| formula | symmetry | system | method | result | experiment |
|---|---|---|---|---|---|
| tetragonal MnTiO4 | I41md | - | r²SCAN+U | volume 9.9 Å³/atom | - |
| Fe2SiO3Se | Pbcm | - | r²SCAN+rVV10 | volume 13.4 Å³/atom | - |
| monoclinic Zr2P4O11F6 | C2/m | (100) surface plane | r²SCAN+rVV10 | ionization energy 8.14 eV | - |
| cubic KBaSb | F-43m | - | r2SCAN | volume 46.7 Å³/atom | - |
| tetragonal Mn2TiSi | P4/mmm | (001) surface plane | r2SCAN | surface energy 1.61 J/m2 | - |
| triclinic Mn2MoO6 | P-1 | - | r²SCAN+U | energy of formation -1.90 eV/atom | - |
| BaLaSbO5 | P21/c | no spin | r2SCAN | volume 18.3 Å³/atom | - |
| orthorhombic Mg2BeSi3N6 | Pna21 | - | r2SCAN | computed band gap 5.21 eV | - |
| triclinic Pd5Si2F2 | P1 | - | r2SCAN | density 7.23 g/cm³; energy above competing phases 230 meV/atom; cohesive energy 4.63 eV/atom; states at Fermi level 0.26 per eV per atom | - |
| cubic lanthanum fluoride (LaF3) | Fm-3m | - | a fit to the RPA's screening (on r²SCAN's bands) | inverse range of the screening 1.51 Å⁻¹ | - |
| cubic W7Mo | Im-3m | - | r2SCAN | bulk modulus 314 GPa | - |
| monoclinic RbCuCoO2 | P21 | - | r²SCAN+U | energy of formation -1.12 eV/atom | - |
| orthorhombic BaSrIn2Se5 | Pbca | - | r2SCAN | energy of formation -1.48 eV/atom | - |
| monoclinic Li3MnAl3O7 | P21 | - | r²SCAN+U | density 3.03 g/cm³; energy above competing phases 25 meV/atom | - |
| monoclinic Cu4Ti3O8 | P2/c | (001) surface plane | r2SCAN | surface energy 0.68 J/m2 | - |
| monoclinic Co7Ge2 | C2/m | double counting: fixed, bands: r2scan, kelvin: 600 | r²SCAN+DMFT at 600 K with a fixed double counting, paramagnetic | paramagnet's gap by DMFT 0.0 eV; paramagnet's largest lasting local moment along one axis by DMFT 0.79 μB; largest instantaneous local moment along one axis by DMFT 1.55 μB | - |
| orthorhombic SnVO3F | Pca21 | - | r²SCAN+rVV10 | computed least direct gap 0.68 eV | - |
| orthorhombic TiNbAs | Pnma | - | PBEsol+DMFT at 600 K with a fixed double counting, paramagnetic | paramagnet's gap by DMFT 0.0 eV; mass enhancement by DMFT 1.20; electronic heat capacity coefficient γ by DMFT, per formula unit 5.1 mJ/(mol K²); largest instantaneous local moment along one axis by DMFT 1.71 μB; paramagnet's largest lasting local moment along one axis by DMFT 0.10 μB | - |
| rhombohedral Si2Se3 | R-3 | - | r²SCAN+rVV10 | density 3.44 g/cm³; energy above competing phases 11 meV/atom; cohesive energy 3.99 eV/atom | - |
| tetragonal Ge2SiS6 | P42/m | - | r²SCAN+rVV10 | volume 23.2 Å³/atom | - |
| tetragonal CoAlB | I4/mmm | - | r2SCAN | volume 10.4 Å³/atom | - |
| ζ-niobium pentoxide | - | - | r2SCAN | energy of formation -2.89 eV/atom | Nb2O5 (phase not stated): formation enthalpy -1901.6 kJ/mol (298 K) |
| orthorhombic Mn2C | Pnnm | - | PBEsol+DMFT at 600 K with a fixed double counting | magnetic ions' share of the states at the poorer edge of the gap by DMFT, taken as 0 if there is no gap or a wide band sets it 0.00 % | - |
| tetragonal LaTh3Cr8Si8 | P4/mmm | (113) surface plane | r2SCAN | surface energy 1.58 J/m2 | - |